Simulation summary

At the one-shot HSE06 on r²SCAN+rVV10 orbitals and geometries level, a free-standing (111) film of 6 cation layers cut from polar orthorhombic (Pca21) Hf0.5Zr0.5O2 (polar axis c, Hf and Zr in alternate planes, 1×2 cell, with 2 × (OH⁻ added on the positive face and H⁺ added on the negative face) per 91 Å² cell) (remark: not checked against measurements; sensitive to the arrangement of H) shows a change in ionisation energy from the bare film (from the bulk band edge, mean of both faces) of -0.60 eV.